At the HSE12s+SOC level, HfTi2N2 in Immm shows a DOS near E_F (about ±0.2 eV) of 0.319 states/eV per atom.